DFT results

According to HSEsol, the (10-10) surface of Mg3La3Pt2Pd (P-62m) (19.8 Å film) has a calculated band gap of 0.00 eV.

According to r²SCAN, ordered Al$_{0.75}$In$_{0.25}$P$_{0.25}$As$_{0.25}$Sb$_{0.5}$ (Amm2, orthorhombic) has a formation energy of -0.36 eV/atom.

According to PBEsol+DMFT, Mn2CoAl (P4mm) has a largest lasting moment of a d shell in the paramagnet of 3.389 μB and a largest instantaneous moment of a d shell of 3.586 μB.

At the r2SCAN+SOC level, the (001) surface of rock-salt ThC (Fm$\bar{3}$m, cubic) (7.9 Å film) shows a work function of 2.63 eV.

According to GGA-PBEsol, the (100) surface of AuV$_8$ (I4/mmm, tetragonal) (8.9 Å film) has a work function of 3.83 eV.

According to r²SCAN, neutral $\mathrm{V_{Ba}}$ (12-fold site) in 6H hexagonal perovskite Ta$_2$SrBa$_3$O$_9$ (30-atom cell, from the pure elements) has a formation energy of 9.51 eV.

At the DFT-LDA level, Al$_{16}$Pt$_7$Ti$_6$ (Fm$\bar{3}$m, cubic) shows a density of states within about 0.4 eV of the Fermi level of 0.342 states/eV per atom.

According to HSE, the (11$\bar{2}$0) surface of CrCsSe$_2$ (R$\bar{3}$m, rhombohedral) (9.6 Å film) (remark: doubtful: it includes the strain energy of another functional's geometry) has a surface energy of 0.34 J/m2.

According to r²SCAN, the (11$\bar{2}$0) surface of ZnVSrF$_6$ (P312, trigonal) (8.1 Å film) has a surface energy of 0.70 J/m2.

At the HSE06+D3(BJ) level, Ag substituting for Pb in α-PbO (P4/nmm) (12.5% Ag) shows a calculated gap between filled and empty levels of 1.487 eV, a net spin moment of the cell of 1 μB and a largest spin moment on one atom of 0.429 μB.

According to HSE, BaSr3Sn2Te6 (P1) has an energy of mixing from Ba2SnTe3 and Sr2SnTe3 in the C2/c structure of 5.131 meV/atom.

According to GGA-PBEsol, GaNiMgSr (R3m, rhombohedral) has a density of states within about 0.4 eV of the Fermi level of 0.644 states/eV per atom.

At the r²SCAN level, $\mathrm{Zr_{Ti}}$ (6-fold site) in Cu$_2$Ti$_4$O (Fd$\bar{3}$m, cubic) (1 in 16) shows a substitution energy of 0.51 eV.

According to r²SCAN, neutral $\mathrm{V_{Tl}}$ in InTlNa$_2$S$_4$ (P2/m, monoclinic) (32-atom cell) has a calculated widest gap near the Fermi level of 1.084 eV and a calculated gap between filled and empty levels of 0.000 eV.

According to PET-OMat-S (machine-learned potential), RuCo4Al2Si3 (Amm2) has a volume of 11.5 Å³/atom.

According to GGA-PBEsol, neutral $\mathrm{Mn_{Zn}}$ in ZnMn$_2$C (P6$_3$/mmc, hexagonal) (32-atom cell) (remark: doubtful: the result may have an error that comes from the set-up or the analysis) has a largest spin moment on one atom of 3.342 μB.